Computed values

optB88-vdW//rev-vdW-DF2 run on reaction Ir(C2H4)2(acac)* → Ir(CH3C(O)CHC(CH2)O)(C2H4)2* + H* on Ir(100), acac: acetylacetonate (remark: this method puts whole depositions too far uphill; a bond is so stretched that an adsorbate may be little more than its pieces) finished: reaction energy at infinite separation of the adsorbed species = -0.81 eV
rev-vdW-DF2 run on formation of cyclo[C(CH3)(O)CHCCCH]* and H* from cyclo[C(CH3)(O)CHCCHCH]* on the Rh(100) facet (remark: not checked against measurements) finished: reaction energy at infinite separation of the adsorbed species = 0.12 eV
RPBE//rev-vdW-DF2 run on SiIOCH3* dissociation into CH3O* + SiI* on the silicon-terminated (210) surface of HfSi (b < c < a setting) (remark: not checked against measurements) finished: reaction energy at infinite separation of the adsorbed species = -0.21 eV
r²SCAN+rVV10 run on β-Si3N4(0001) with OH and NH coverages of 6.0 and 6.0 nm⁻², etch step (*N)2Si(OH)2 + H2O(g) + H2O(g) → (*N)Si(OH)3 + *NH + H2O(g) (H2O breaking the Si-N back bond, with a second H2O as the proton's relay; once the site has reacted with 1 H2O; the site also has a dative bond to *NH2), computational cell spanning 1.50 nm² in the surface plane (remark: not checked against measurements; other bonds change too; the surface is metastable, as it has a lower form) finished: overall reaction energy at the best site identified (reactants and products both separated) = -1.94 eV
r²SCAN+rVV10 run on hydroxylated rutile SnO2(110) (4.7 terminal OH nm⁻², 4.7 bridging OH nm⁻²), reaction O-H* + O-SnBr3* → (O)2SnBr2* + HBr (later ligand exchange; following O-H* + SnBr4 → O-SnBr3* + HBr; the grafted Sn is bonded to one O and one OH of the surface), cell cross-section 1.29 nm² parallel to the surface (remark: not checked against measurements; sensitive to the slab's thickness) finished: E_rxn to fully separated products = 1.42 eV, energy of reaction to the adsorbed products (desorption not included) = 1.13 eV, product desorption energy = 0.29 eV
r²SCAN+rVV10//rev-vdW-DF2 run on dissociation of adsorbed CH3NC(CH2)NCH2 into adsorbed CH3NC(CH2)N and CH2 on the (101) surface of θ-CuAl2, Al/Cu-terminated (remark: not checked against measurements) finished: reaction energy at infinite separation of the adsorbed species = -0.31 eV
rev-vdW-DF2 run on surface reaction cyclo[CH(SiCl3)CHCHCHCH]* → (Cp)* + SiCl3* on ZrSi2(021) (Si-terminated, lattice axes ordered c < a < b) (remark: not checked against measurements) finished: reaction energy at infinite separation of the adsorbed species = -0.45 eV
rev-vdW-DF2 run on reaction Ru(chd)(CO)3* → Ru(chd)(CO)2* + CO* on Ru/Si-terminated CsCl-type RuSi(110), chd: 1,3-cyclohexadiene (remark: this method puts whole depositions too far uphill) finished: reaction energy at infinite separation of the adsorbed species = -1.20 eV